Simulation summary

TiBiNaO4 (No. 29) by r²SCAN+rVV10 (remark: or more) → electron effective mass in the heaviest direction 50 m_e, highest hole effective mass in any crystal direction 50 m_e